DFT results

| Formula | Space group | System | Theory | Remark | Result |
|---|---|---|---|---|---|
| TiMo3 | Cmmm | Ti_Mo^0 defect (next to 6 Mo and 2 Ti), 36-atom supercell | HSE06 | - | average DOS within approximately ±0.4 eV of the Fermi level 0.663 states/eV per atom |
| ordered In0.25Ga0.5Al0.25Sb | P-42m | Al_i^0 defect, 32-atom supercell | HSE06 | - | theoretical largest spacing between adjacent energy levels near the Fermi level 0.615 eV; theoretical E_LUMO − E_HOMO 0.000 eV |
| Zr2CuZn6(0001) | P-3m1 | film 11.0 angstroms in thickness | HSEsol+SOC | doubtful: it includes the strain energy of another functional's geometry | surface formation energy 1.4 J/m² |
| Cu2InFeSe4(100) | I-42m | film 11.3 angstroms in thickness | HSE06 | - | magnetization M 0.5 μB/atom |
| ordered Ga0.5Al0.5As0.125Sb0.875 | Cm | - | PBEsol | - | modulus of rigidity (Hill average) 31.05 GPa; VRH Young's modulus 78.28 GPa; Poisson's ratio (Hill) 0.260; empirical-model Hv 4.689 GPa |
| Ba2CaPd3Bi4 | P-4m2 | neutral Pd-on-Bi antisite (site 2 of 3), 30-atom cell | r2SCAN | - | average DOS within approximately ±0.4 eV of the Fermi level 0.488 states/eV per atom |
| Sc4AsSe4 | I4/m | - | PET-OMAD-S (machine-learned potential) | - | volume per atom 22 Å3/atom |
| ordered TaMoSe3.5Te0.5 | Pm | Mo_Ta^0 defect (next to 4 Se and 2 Te), 24-atom supercell | SG4 | - | average DOS within approximately ±0.4 eV of the Fermi level 0.520 states/eV per atom |
| Ca4AuAgN2 | Pm | neutral Ag vacancy, 32-atom cell, from the pure elements | AM05 | doubtful: it includes the strain energy of another functional's geometry | E_f 0.3 eV |
| Mg6GeO8 | Fm-3m | - | PBEsol | - | enthalpy of formation -2.6 eV atom⁻¹ |
| Pd2Al | Pnma | Li_Al defect, 1-in-8 replacement | r2SCAN | - | average DOS within approximately ±0.4 eV of the Fermi level 0.334 states/eV per atom |
| MoNi3 | P63/mmc | neutral Mo vacancy, 24-atom cell, Ni-rich | PBEsol | - | E_f 1.0 eV |
| SrAg2GeS4(001) | I222 | film 11.4 angstroms in thickness | r²SCAN+SOC | - | ionisation energy 5.2 eV |
| Sr2SbBr | I41/amd | (001) surface, 10.0 Å film | HSE06 | - | theoretical minimum direct band gap 1.774 eV |
| Y8ZnAl2 | C2/m | - | r2SCAN | - | length of lattice vector a 18.50 Å; unit-cell edge length b 5.091 Å; lattice parameter c 6.737 Å; ρ 4.493 g cm⁻³; mean nearest-neighbour distance 3.046 Å; cell angle beta (conventional cell) 104.6 ° |
| WIr2Al8(001) | Immm | film 5.5 angstroms in thickness | HSE06 | doubtful: it includes the strain energy of another functional's geometry | surface formation energy 2.1 J/m² |